Simulation summary

At the DFT (LDA) level, VScO₄ (P2/c, no. 13) shows an electron effective mass of 3.20 m₀.
At the r2SCAN+D3(BJ) level, AlSiS3 (C2/m) shows an electron effective mass of 0.42 m₀.
According to DFT-PBEsol, NbYSr₂O₆ (C2/m, no. 12) has an electron effective mass of 0.78 m₀.
According to DFT-r2SCAN, Hg₂BeTeSe₂ (Cmc2₁, no. 36) has an electron effective mass of 0.08 m₀.
At the r2SCAN+D3(BJ) level, NbS₂IBr (P-1, no. 2) shows an electron effective mass of 1.12 m₀.
According to DFT-HSE06, B₆NP₅ (P3m1, no. 156) has an electron effective mass of 0.35 m₀.
According to r2SCAN+rVV10, TlGaSSe (C2/m) has an electron effective mass of 0.24 m₀.
According to LAK, ordered Mg₀.₅Hg₀.₅O (R-3m, no. 166) has an electron effective mass of 0.47 m₀.
At the PBEsol+U level, Al₂Zn₂MgO₆ (R3m, no. 160) shows an electron effective mass of 0.31 m₀.
According to DFT-r2SCAN, Cd₃PbSe₄ (I-42m, no. 121) has an electron effective mass of 0.51 m₀.
According to HSEsol, ordered InAs₀.₈P₀.₂ (Imm2, no. 44) has an electron effective mass of 0.03 m₀.
At the DFT-PBEsol level, CsYSe2 (R-3m) shows an electron effective mass of 0.45 m₀.
According to r2SCAN+rVV10+SOC, Zn₄SSe₂Te (I-42m, no. 121) has an electron effective mass of 0.13 m₀.
According to LAK, ordered AlAs₀.₂₅Sb₀.₇₅ (Pmm2, no. 25) has an electron effective mass of 0.26 m₀.
According to DFT-r2SCAN, Zn₂HgCd₃TeSe₅ (Cm, no. 8) has an electron effective mass of 0.08 m₀.
According to DFT-r2SCAN, RbKTeSe (P3m1, no. 156) has an electron effective mass of 0.27 m₀.
At the TASK level, Sb2S2Se (R-3m) shows an electron effective mass of 0.24 m₀.
According to DFT-PBEsol, HfZnO₃ (R-3, no. 148) has an electron effective mass of 0.39 m₀.
According to rev-vdW-DF2, Ra₂AsI (R-3m, no. 166) (remark: doubtful) has an electron effective mass of 0.45 m₀.
At the DFT-PBEsol level, In₃AlS₂Se₄ (P1, no. 1) shows an electron effective mass of 0.16 m₀.
According to DFT (LDA), GaIn₃Sb₄Se₄ (Cm, no. 8) has an electron effective mass of 0.38 m₀.
At the DFT-r2SCAN level, Ca₄B₂O₆BrCl (P3m1, no. 156) shows an electron effective mass of 0.53 m₀.
According to HSE06+D3(BJ), ReNb₃S₈ (R3m, no. 160) has an electron effective mass of 0.16 m₀.
At the DFT-HSE06 level, ordered Sc₀.₂Al₀.₈N (I-4m2, no. 119) shows an electron effective mass of 0.46 m₀.
At the HLE17 level, Zr₂Pt₂GePb (R3m, no. 160) shows an electron effective mass of 0.84 m₀.
At the N12 level, Ag2ZnZrTe4 (I-4) shows an electron effective mass of 0.50 m₀.
According to DFT-r2SCAN, ZnPdCe₂O₆ (R-3, no. 148) (remark: doubtful: the gap is so narrow that the bands may be inverted) has an electron effective mass of 6.61 m₀.
According to DFT-r2SCAN, HfSiGe2O8 (P2/m) has an electron effective mass of 0.44 m₀.
At the TM level, ZnMg₄S₃Se₂ (R3m, no. 160) shows an electron effective mass of 0.21 m₀.
According to r2SCAN+rVV10, Hf₂CaSrO₆ (Pmc2₁, no. 26) has an electron effective mass of 0.74 m₀.
At the LMBJ level, MgSr₇Si₄ (P-43m, no. 215) shows an electron effective mass of 1.15 m₀.
According to DFT-PBEsol, In₂Pb₂O₅ (P4/mmm, no. 123) (remark: doubtful) has an electron effective mass of 0.31 m₀.